Computed values

| Compound | Symmetry | Case | Method | Remark | Quadrupole coupling eQVzz/h of ⁹¹Zr [MHz] |
|---|---|---|---|---|---|
| monoclinic zirconium dioxide | P21/c | nearest-neighbor Cl_O–V_O pair, charge 0, spin 1/2, on the O site with 3 Zr at a mean 2.09 Å and the O site with 3 Zr at a mean 2.09 Å, about C1 symmetry, nucleus: Zr with 7 O at 2.07 to 2.27 Å, 3.09 Å from the atom with the most spin | r²SCAN on HSE06 geometries | not checked against measurements | -9.81 |